[B3LYP-D4/C-PCM with no outer waters] [ScCl2(H2O)5]+ (solvent: water), seven-coordinate pentagonal bipyramid, singlet spin state: shortest bond length from Sc to Cl = 2.413 Å, longest bond length from Sc to Cl = 2.529 Å, shortest bond length from Sc to water = 2.198 Å, longest bond length from Sc to water = 2.305 Å